* (0001)-oriented δ-Ni₂Al₃ surface, d_slab = 14.7 Å: r2SCAN (remark: doubtful: it includes the strain energy of another functional's geometry) γ_surf 1.89 J m-2
* (110)-oriented chalcopyrite silver aluminium sulfide surface, d_slab = 9.9 Å: PW91 (remark: doubtful: it includes the strain energy of another functional's geometry) γ_surf 0.46 J m-2